First-principles data

crystal  system  method  remark  result
4H-SiC  complex of F in an interstitial position and a Si monovacancy (F_i–V_Si), 4H polytype, charge 0, spin 3/2, on the hexagonal site of Si, about Cs symmetry, nucleus: C with 4 Si at 1.87 to 1.89 Å, 2.87 Å from the atom with the most spin, mean of 3 alike  r2SCAN on HSE06 geometries  a state with opposed spins is lower; not HSE06's ground state; in a test radical the isotropic part was over 25% off the all-electron value  ¹³C Fermi contact term a 7.00 MHz; dipolar ¹³C hyperfine coupling constant T (A∥ = a_iso + 2T) 1.40 MHz
diamond (C)  complex of H in an interstitial position and substitutional N (H_i–N_C), charge +1, spin 1/2, about C3v symmetry, nucleus: C with 1 H at 1.20 Å and 3 C at 1.48 Å, with the most spin  DFT-HSE06  -  ¹³C Fermi contact term a 79.8 MHz; dipolar ¹³C hyperfine coupling constant T (A∥ = a_iso + 2T) 65.0 MHz; Voronoi spin population of the atom 0.413 electrons; s-projected spin magnetization within the atom's PAW sphere 0.023 electrons; p contribution to the site's PAW-sphere spin magnetisation 0.350 electrons